Calculated properties

| compound | space group | system | theory | remark | result |
|---|---|---|---|---|---|
| SrMg2Bi2 | P-3m1 | interstitial Mg | r²SCAN+rVV10 with HSE06 band edges | further charges may be stable | unpaired-spin count for q = +2 0.00; unpaired-spin count for q = +1 1; unpaired-spin count for q = 0 0.00 |
| K3VO3S | #11 | potassium-site vacancy, 2e site (0.72, 0.25, 0.22) | r²SCAN with HSE06 band edges | further charges may be stable | (0/-1) charge transition level above the VBM 1.12 eV; (0/-1) charge transition level below the CBM 3.21 eV |
| La3Os2O10(111) slab | #12 | top layer a half-occupied layer of O, then O, La, OsO, O and O, from the bulk band edges | HSE06 | - | conduction band minimum below the vacuum level 4.6 eV |
| Cu3Au-type MnZn3(111) slab | - | top layer MnZn3, then MnZn3 | r2SCAN | - | work function φ 4.5 eV |
| tellurium(IV) oxide (TeO2) | #15 | fluorine-on-oxygen substitution | DD-RSH-CAM | further charges may be stable | (+1/-1) charge transition level above the VBM 3.38 eV; (+1/-1) charge transition level below the CBM 1.30 eV |
| calcium molybdenum oxide (CaMoO4) | #141 | (101) surface, top layer Ca, then 2 O, from the bulk band edges | r2SCAN | - | conduction band minimum below the vacuum level 2.5 eV |
| Er2HfS5 | #62 | magnesium-on-erbium substitution | DD-RSH-CAM | further charges may be stable; 4f levels left out | (+1/-1) charge transition level above the VBM 0.11 eV; (+1/-1) charge transition level below the CBM 2.06 eV |
| Y5Mg4Pd | P4/mmm | (101) surface, ending in YMg over YMg and YPd | r2SCAN | - | isotropic surface stress f (tensile positive) 1.2 N/m |